First-principles data

low-density amorphous InGaZnO₄ (5.53 g/cm³), In atom (bonded to 6 O; 3.83 Å from the defect) at an O vacancy (charge 0; the missing O was bonded to 2 In and 2 Zn; nearest metals In at 1.6 Å, In at 1.9 Å, Zn at 2.4 Å, Zn at 3.1 Å and Ga at 3.6 Å) | r²SCAN (remark: such values missed their lab check, which had only other elements; a learned potential made the glass; the sign means little, as η is near 1) | quadrupole coupling constant C_Q of ¹¹⁵In: 114 MHz | EFG asymmetry parameter η: 0.93
a-InZnO (In:Zn = 2:1), In atom (bonded to 6 O at 2.10 to 2.30 Å), pristine, quenched model 1 | r²SCAN (remark: such values missed their lab check, which had only other elements; a learned potential made the glass) | quadrupole coupling constant C_Q of ¹¹⁵In: -182 MHz | EFG asymmetry parameter η: 0.59
In₂O₃ (amorphous), In atom (neighbours O at 2.08, 2.11, 2.11, 2.15 and 2.21 Å; nearest metal In at 3.12 Å; 2.4 Å from the defect) at interstitial H (charge +1; as a hydroxyl; nearest metals In at 2.4 Å, In at 2.4 Å, In at 2.8 Å, In at 2.9 Å and In at 3.3 Å) | LAK on r2SCAN geometries (remark: such values missed their lab check, which had only other elements; a learned potential made the glass) | quadrupole coupling constant C_Q of ¹¹⁵In: 269 MHz | EFG asymmetry parameter η: 0.54
a-InGaO (In:Ga = 3:1), In atom (bonded to 5 O at 2.05 to 2.23 Å), pristine, quenched model 1 | r²SCAN (remark: such values missed their lab check, which had only other elements; a learned potential made the glass; the sign means little, as η is near 1) | quadrupole coupling constant C_Q of ¹¹⁵In: -120 MHz | EFG asymmetry parameter η: 0.98
amorphous mixed oxide of indium, gallium and zinc in the atomic proportions 3:1:1, In atom (bonded to 5 O at 2.07 to 2.32 Å), pristine, quenched model 2 | r²SCAN (remark: such values missed their lab check, which had only other elements; a learned potential made the glass) | quadrupole coupling constant C_Q of ¹¹⁵In: 199 MHz | EFG asymmetry parameter η: 0.78
amorphous mixed oxide of indium, gallium and zinc in the atomic proportions 5:1:6, In atom (bonded to 6 O at 2.05 to 2.43 Å), pristine, quenched model 2 | LAK on r2SCAN geometries (remark: such values missed their lab check, which had only other elements; a learned potential made the glass) | quadrupole coupling constant C_Q of ¹¹⁵In: -239 MHz
amorphous mixed oxide of indium, gallium and zinc in the atomic proportions 2:1:1, In atom (bonded to 6 O; 3.54 Å from the defect) at interstitial H (charge -1; as H on metal; nearest metals In at 1.9 Å, In at 2.0 Å, Ga at 3.2 Å, Ga at 3.3 Å and In at 3.3 Å) | r²SCAN (remark: such values missed their lab check, which had only other elements; a learned potential made the glass; usually not the lowest form at this charge) | quadrupole coupling constant C_Q of ¹¹⁵In: 117 MHz | EFG asymmetry parameter η: 0.12
a-InZnO (In:Zn = 5:1), In atom (bonded to 6 O; 4.00 Å from the defect) at interstitial H (charge -1; as a hydroxyl; nearest metals In at 2.4 Å, In at 2.7 Å, In at 2.7 Å, In at 2.7 Å and In at 2.8 Å) | r²SCAN (remark: such values missed their lab check, which had only other elements; a learned potential made the glass; it may ionize in a larger cell; metals trap two of the electrons, and in HSE06 such forms are almost never as stable as charge +1) | quadrupole coupling constant C_Q of ¹¹⁵In: -196 MHz | EFG asymmetry parameter η: 0.78
amorphous mixed oxide of indium, gallium and zinc in the atomic proportions 4:2:3, In atom (bonded to 6 O; 2.63 Å from the defect) at interstitial H (charge +1; as a hydroxyl; nearest metals Zn at 2.4 Å, In at 2.5 Å, Zn at 2.5 Å, In at 2.6 Å and In at 2.6 Å) | HSE06 on r2SCAN geometries (remark: such values missed their lab check, which had only other elements; a learned potential made the glass) | quadrupole coupling constant C_Q of ¹¹⁵In: -144 MHz
amorphous In-Ga-Zn oxide (In:Ga:Zn = 4:1:1), In atom (bonded to 6 O; 2.93 Å from the defect) at interstitial H (charge +1; as a hydroxyl; nearest metals Zn at 2.3 Å, In at 2.6 Å, Ga at 2.7 Å, In at 2.7 Å and In at 2.9 Å) | HSE06 on r2SCAN geometries (remark: such values missed their lab check, which had only other elements; a learned potential made the glass; includes a lasting rearrangement of the glass) | quadrupole coupling constant C_Q of ¹¹⁵In: -244 MHz
a-InZnO (In:Zn = 1:1), In atom (with a share of the trapped electrons; neighbours O at 2.25, 2.26, 2.31, 2.33 and 2.50 Å; nearest metal Zn at 3.04 Å; 2.6 Å from the defect) at interstitial H (charge -1; as a hydroxyl; nearest metals In at 2.6 Å, Zn at 2.6 Å, In at 2.6 Å, Zn at 2.7 Å and In at 2.9 Å) | LAK on r2SCAN geometries (remark: such values missed their lab check, which had only other elements; a learned potential made the glass; it may ionize in a larger cell; metals trap two of the electrons, and in HSE06 such forms are almost never as stable as charge +1) | quadrupole coupling constant C_Q of ¹¹⁵In: -178 MHz | EFG asymmetry parameter η: 0.73
amorphous In-Ga-Zn oxide (In:Ga:Zn = 5:1:3), In atom (bonded to 5 O at 2.06 to 2.27 Å), defect-free, quenched sample 2 | LAK on r2SCAN geometries (remark: such values missed their lab check, which had only other elements; a learned potential made the glass) | quadrupole coupling constant C_Q of ¹¹⁵In: 215 MHz
a-InGaO (In:Ga = 2:1), In atom (bonded to 5 O; 3.98 Å from the defect) at an O vacancy holding two H (charge 0; as two H on metals; the missing O was bonded to 4 In; nearest metals In at 2.1 Å, In at 2.2 Å, In at 2.6 Å, In at 2.6 Å and In at 3.5 Å) | LAK on r2SCAN geometries (remark: such values missed their lab check, which had only other elements; a learned potential made the glass) | quadrupole coupling constant C_Q of ¹¹⁵In: 273 MHz
amorphous mixed oxide of indium, gallium and zinc in the atomic proportions 3:1:2, In atom (bonded to 7 O at 2.06 to 2.45 Å), pristine, quenched model 1 | HSE06 on r2SCAN geometries (remark: such values missed their lab check, which had only other elements; a learned potential made the glass) | quadrupole coupling constant C_Q of ¹¹⁵In: -301 MHz
amorphous mixed oxide of indium, gallium and zinc in the atomic proportions 1:3:2, In atom (bonded to 6 O; to 5 O without the defect; 2.89 Å from the defect) at interstitial H (charge +1; as a hydroxyl; nearest metals Ga at 2.5 Å, Ga at 2.6 Å, In at 2.9 Å, In at 3.3 Å and Zn at 3.5 Å) | LAK on r2SCAN geometries (remark: such values missed their lab check, which had only other elements; a learned potential made the glass) | quadrupole coupling constant C_Q of ¹¹⁵In: -253 MHz
amorphous mixed oxide of indium, gallium and zinc in the atomic proportions 2:2:1, In atom (bonded to 6 O; 3.54 Å from the defect) at interstitial H (charge -1; as H on metal; nearest metals Ga at 1.6 Å, Ga at 2.4 Å, Zn at 2.5 Å, Zn at 3.0 Å and In at 3.5 Å) | r²SCAN (remark: such values missed their lab check, which had only other elements; a learned potential made the glass; usually not the lowest form at this charge; includes a lasting rearrangement of the glass) | quadrupole coupling constant C_Q of ¹¹⁵In: 282 MHz | EFG asymmetry parameter η: 0.65
amorphous In-Ga-Zn oxide (In:Ga:Zn = 2:3:1), In atom (bonded to 5 O and 1 H; to 6 O without the defect; 2.19 Å from the defect) at an O vacancy holding one H (charge +1; as H on metal; the missing O was bonded to 1 In and 2 Ga; nearest metals Ga at 1.8 Å, In at 2.2 Å, Ga at 2.9 Å, Ga at 3.4 Å and Ga at 3.6 Å) | HSE06 on r2SCAN geometries (remark: such values missed their lab check, which had only other elements; a learned potential made the glass; includes a lasting rearrangement of the glass; the sign means little, as η is near 1) | quadrupole coupling constant C_Q of ¹¹⁵In: -164 MHz
amorphous In-Ga-Zn oxide (In:Ga:Zn = 2:1:2), In atom (bonded to 4 O; to 5 O without the defect; 2.59 Å from the defect) at an O vacancy holding one H (charge +1; as H on metal; the missing O was bonded to 3 In and 1 Zn; nearest metals Zn at 1.8 Å, In at 2.2 Å, In at 2.4 Å, In at 2.6 Å and In at 3.2 Å) | HSE06 on r2SCAN geometries (remark: such values missed their lab check, which had only other elements; a learned potential made the glass; the sign means little, as η is near 1) | quadrupole coupling constant C_Q of ¹¹⁵In: 250 MHz
a-InZnO (In:Zn = 1:3), In atom (bonded to 6 O; 3.69 Å from the defect) at an O vacancy holding one H (charge +1; as H on metal; the missing O was bonded to 2 In and 2 Zn; nearest metals Zn at 1.8 Å, Zn at 2.3 Å, In at 2.5 Å, In at 2.6 Å and Zn at 2.8 Å) | r²SCAN (remark: such values missed their lab check, which had only other elements; a learned potential made the glass) | quadrupole coupling constant C_Q of ¹¹⁵In: -155 MHz | EFG asymmetry parameter η: 0.86
amorphous mixed oxide of indium, gallium and zinc in the atomic proportions 2:1:3, In atom (with a share of the trapped electrons; neighbours O at 2.08, 2.17, 2.21 and 2.29 Å; nearest metal In at 2.82 Å; 2.67 Å from the defect) at interstitial H (charge -1; as a hydroxyl; nearest metals Zn at 2.4 Å, Ga at 2.5 Å, In at 2.7 Å, In at 2.7 Å and In at 2.7 Å) | HSE06 on r2SCAN geometries (remark: such values missed their lab check, which had only other elements; a learned potential made the glass; metals trap two of the electrons, and in HSE06 such forms are almost never as stable as charge +1; includes a lasting rearrangement of the glass) | quadrupole coupling constant C_Q of ¹¹⁵In: -236 MHz | EFG asymmetry parameter η: 0.87
a-InGaO (In:Ga = 1:1), In atom (bonded to 6 O; 3.91 Å from the defect) at an O vacancy (charge +2; the missing O was bonded to 1 In and 2 Ga; nearest metals Ga at 1.7 Å, Ga at 1.8 Å, In at 2.1 Å, Ga at 3.0 Å and Ga at 3.2 Å) | r²SCAN (remark: such values missed their lab check, which had only other elements; a learned potential made the glass) | quadrupole coupling constant C_Q of ¹¹⁵In: 274 MHz | EFG asymmetry parameter η: 0.51
a-InZnO (In:Zn = 1:2), In atom (bonded to 5 O at 2.06 to 2.33 Å), pristine, quenched model 1 | r2SCAN with semicore states (remark: such values missed their lab check, which had only other elements; a learned potential made the glass) | quadrupole coupling constant C_Q of ¹¹⁵In: -241 MHz
a-InGaO (In:Ga = 1:2), In atom (bonded to 5 O; 2.63 Å from the defect) at interstitial H (charge -1; as a hydroxyl; nearest metals In at 2.6 Å, In at 2.7 Å, Ga at 2.9 Å, Ga at 3.0 Å and Ga at 3.2 Å) | r²SCAN (remark: such values missed their lab check, which had only other elements; a learned potential made the glass; metals trap two of the electrons, and in HSE06 such forms are almost never as stable as charge +1; includes a lasting rearrangement of the glass; the sign means little, as η is near 1) | quadrupole coupling constant C_Q of ¹¹⁵In: 311 MHz | EFG asymmetry parameter η: 0.91